Computed values

Compound, Space group, Theory, C_abs/V of a small sphere in water (400–700 nm) [μm²/μm³], C_abs/V of a small sphere in water (700–1350 nm) [μm²/μm³]
Cs3Ag2CdCl9, P-3m1, r2SCAN+rVV10, 5.2, 31
monoclinic La6Sb2As3Se, C2/m, r2SCAN+rVV10, 10, 3.4
Ag8Al2Sn, C2/m, r²SCAN, 18, 2.9
tetragonal LaPd2Ge2, I4/mmm, r²SCAN, 24, 7.7